{"compound": "Pb₂BaF₅I(100)", "space_group": "P4/nmm", "system": "t_film = 9.0 Å", "method": "r2SCAN", "remark": "doubtful: it includes the strain energy of another functional's geometry", "surface energy per unit area [J m⁻²]": 0.5}
{"compound": "BaMoO₄ (barium molybdate(VI))", "space_group": "P2₁/m", "system": "(100) surface plane, t_film = 13.8 Å", "method": "BLYP", "remark": "doubtful: it includes the strain energy of another functional's geometry", "surface energy per unit area [J m⁻²]": 0.4}
{"compound": "BaAsF", "space_group": "C2/m", "system": "(010) surface, 6.7 Å film", "method": "rev-vdW-DF2", "remark": "doubtful: it includes the strain energy of another functional's geometry", "surface energy per unit area [J m⁻²]": 0.5}
{"compound": "Ru₄NbHf₅(101)", "space_group": "P4/mmm", "system": "t_film = 12.6 Å", "method": "HSE06", "remark": "doubtful: it includes the strain energy of another functional's geometry", "surface energy per unit area [J m⁻²]": 2.8}